Computed values

RPBE run on InAl3Sb4 (Pm-3m) (remark: doubtful: it includes the strain energy of another functional's geometry) finished: mixing energy relative to InSb and AlSb in the Fm-3m structure = 33.15 meV/atom